Computed values

adsorbed cyclo-C(CC)CCCHCHCH on the (321) surface of molybdenum was studied in rev-vdW-DF2, where its shortest C–Mo bond length between adsorbate and surface equals 2.13 Å and its longest intra-adsorbate C-C bond length equals 1.47 Å.